[MACE-MPA-0 (machine-learned potential)] monoclinic Ag2AuIn6Pd in P2 (remark: without LO-TO splitting): top zone-centre optical mode = 148 cm⁻¹
[rigid-ion Morse (force field)] monoclinic CaGe4O9 in C2 (remark: without LO-TO splitting): top zone-centre optical mode = 993 cm⁻¹
[rVV10] tetragonal CClSb in I4mm (remark: without LO-TO splitting): top zone-centre optical mode = 1143 cm⁻¹
[PET-MAD-S 1.6 (machine-learned potential)] InGa3BAs5 in R3m (remark: without LO-TO splitting): top zone-centre optical mode = 622 cm⁻¹
[CHGNet 0.3.0 (machine-learned potential)] monoclinic As2BaO8V in C2/m (remark: without LO-TO splitting): top zone-centre optical mode = 831 cm⁻¹
[HSE06+D3(BJ)] triclinic C13H16Ru in P-1 (remark: doubtful: the cell isn't fully relaxed; without LO-TO splitting): top zone-centre optical mode = 3235 cm⁻¹
[PET-OMat-S (machine-learned potential)] cubic CuOZn3 in Pm-3m (remark: without LO-TO splitting): top zone-centre optical mode = 360 cm⁻¹
[MACE-MPA-0 (machine-learned potential)] Sc6Cu2Ga3Sn in I4mm (remark: without LO-TO splitting): top zone-centre optical mode = 221 cm⁻¹
[PET-OMat-S (machine-learned potential)] monoclinic AgBaN in C2/c (remark: without LO-TO splitting): top zone-centre optical mode = 613 cm⁻¹
[MACE-MPA-0 (machine-learned potential)] monoclinic BiHgPSr2 in P2_1/m (remark: without LO-TO splitting): top zone-centre optical mode = 299 cm⁻¹
[PET-MAD-S 1.6 (machine-learned potential)] rhombohedral AlGa3NSb3 in R3m (remark: without LO-TO splitting): top zone-centre optical mode = 611 cm⁻¹
[DFT-PBEsol] Fe7Pt in I4/mmm (remark: without LO-TO splitting): top zone-centre optical mode = 295 cm⁻¹